DFT results

Task: estimate the DFT-r2SCAN result for an added Zn atom in a-NbN (initially placed in the largest voids and relaxed, averaged over sites) (remark: a learned potential made the glass).
Answer: Bader charge of Zn (at rest) 0.33 e, Bader volume of Zn (at rest) 14.0 Å³, magnetic moment of Zn (at rest) 0 μB and distance from Zn to its nearest atom (at rest) 2.14 Å

Task: estimate the DFT-r2SCAN result for Zn-for-Ru substitution in amorphous Ru37Ta37N26 (averaged over the different sites) (remark: a learned potential made the glass).
Answer: Bader charge of Zn -0.03 e, Bader volume of Zn 13.2 Å³, magnetic moment of Zn 0 μB and distance from Zn to its nearest atom 2.60 Å

Task: estimate the DFT-r2SCAN result for vacancy-mediated zinc diffusion in RhSi (space group Pnma, orthorhombic) (Si-site species + V_Si pair, cell setting with b < a < c).
Answer: Bader charge of Zn (at the transition state) 0.35 e, magnetic moment of Zn (at the transition state) 0 μB, relaxation volume (at the transition state) -0.1 Å³, shortest Zn-Si distance (at the transition state) 2.35 Å and shortest Zn-Rh distance (at the transition state) 2.43 Å

Q: What does r²SCAN on r²SCAN+rVV10 geometries give for a surface Zn atom (bonded to 3 O, and to S of the adsorbate; 1.4 Å below the adsorbate-free surface's top heavy atom) beside reacted EtSH (split into C2H5S (on Zn) and H2O (with OH from the slab, with no bond to the surface)) on hydroxylated wurtzite ZnO(10-10), with 3.0 terminal OH, 3.0 bridging OH and 3.0 H2O per nm² (coverage 0.75 per nm²) (remark: other products may be lower)?
A: The Bader charge of Zn (ground state) is 1.16 e and the Bader charge of Zn (with the core hole, counting its charge) is 1.71 e.

Task: estimate the DFT-r2SCAN result for vacancy-mediated zinc diffusion in Mo2C (space group Pbcn, orthorhombic) (substituting for Mo, with an Mo vacancy partner, cell setting a < c < b).
Answer: Bader charge of Zn (in the lowest state) 0.62 e, magnetic moment of Zn (in the lowest state) 0 μB, relaxation volume (in the lowest state) -5.3 Å³ and shortest Zn-C distance (in the lowest state) 2.14 Å

Q: What does DFT-r2SCAN give for a germanium–zinc defect pair (Ge_{Al}–Zn_{Al}) in α-Al2O3 (charge 0, atom: Zn with 6 O at 1.91 to 2.26 Å, part of the defect)?
A: The Bader charge of Zn (ground state) is 1.35 e.